Computed values

crystal  case  functional  remark  result
clean RuAl(110)  surface Ru atom (bonded to 6 Al and 4 Ru, and to Cl of the adsorbate; 0.1 Å above the adsorbate-free surface's top heavy atom; one of 2 alike) beside intact adsorbed SiMeCl3, coverage 1.00 per nm²  PBEsol ΔSCF on r2SCAN+rVV10 geometries  its lab check passed, but had no case like this; its calibration, in a metal, may not carry over; at best metastable, as a reacted form is lower  binding energy of the Ru 3d5/2 photoemission line (zero at the Fermi level, calibrated using one measured line) 278.69 eV
adsorbate-free Ru(0001)  surface Ru atom (bonded to 9 Ru, and to N and Si of the adsorbate; level with the adsorbate-free surface's top heavy atom) beside reacted trisilylamine (split into H6NSi3 (on Ru) and 3 × H (on Ru)), coverage 0.99 per nm²  RPBE ΔSCF on r2SCAN+rVV10 geometries  its lab check passed, but had no case like this; other products may be lower  binding energy of the Ru 3d5/2 photoemission line (zero at the Fermi level, calibrated using one measured line) 279.93 eV; Ru 3d5/2 CLS relative to the substrate component -0.06 eV